Computed values

formula; symmetry; case; theory; E_surf [J/m^2]
orthorhombic KCO2H(010); Cmcm; slab thickness = 10.2 Å; GGA-PBEsol; 0.28